Computed values

* AlBrI2 (Cm): rVV10 (remark: without LO-TO splitting) top zone-centre optical mode 409 cm-1
* K2Te5 (C2/m): PET-OMAD-S (machine-learned potential) (remark: without LO-TO splitting) top zone-centre optical mode 134 cm-1
* Ag2ZnSiTe4 (I-4), with the lattice vectors of Ag2ZnTiTe4: PBEsol (remark: without LO-TO splitting) top zone-centre optical mode 323 cm-1
* inverse perovskite Sc3InN, -2.4% axial strain in the [110] direction: optB88-vdW (remark: without LO-TO splitting) top zone-centre optical mode 496 cm-1
* ordered Ga0.625Al0.375P (P3m1): PET-OMat-S (machine-learned potential) (remark: without LO-TO splitting) top zone-centre optical mode 450 cm-1
* BeZnGe2As4 (I-4), +6.75% shear strain between [100] and [001]: r2SCAN (remark: without LO-TO splitting) top zone-centre optical mode 528 cm-1
* RuSn2 (I4/mcm), (100) in-plane biaxial strain of +0.8%: r2SCAN (remark: without LO-TO splitting) top zone-centre optical mode 223 cm-1
* Ba2AuP (R-3m): PET-OMAD-S (machine-learned potential) (remark: without LO-TO splitting) top zone-centre optical mode 196 cm-1
* BaIn2Ga2 (I4/mmm), +3.6% equibiaxial strain in (110), other strain components zero: PBEsol (remark: without LO-TO splitting) top zone-centre optical mode 182 cm-1
* Pb3Zr2HfO9 (P3m1): SevenNet-0+D3(BJ) (machine-learned potential) (remark: without LO-TO splitting) top zone-centre optical mode 774 cm-1
* LuTi2InC (P4/mmm), with the lattice vectors of ScTi2InC: SOGGA (remark: without LO-TO splitting) top zone-centre optical mode 708 cm-1
* V3Re (P4/mmm): PBEsol (remark: without LO-TO splitting) top zone-centre optical mode 338 cm-1
* CaSn2S3 (I4/mmm): r2SCAN (remark: without LO-TO splitting) top zone-centre optical mode 222 cm-1
* Zr2VFe3 (R-3m), under 8 GPa pressure: r2SCAN (remark: doubtful; without LO-TO splitting) top zone-centre optical mode 352 cm-1
* Rb2LiAgThO4 (Cm): PBEsol (remark: without LO-TO splitting) top zone-centre optical mode 607 cm-1
* Hf3Fe2Ni (P4/mmm), +3% axial strain in the [100] direction: HSE06 (remark: without LO-TO splitting) top zone-centre optical mode 245 cm-1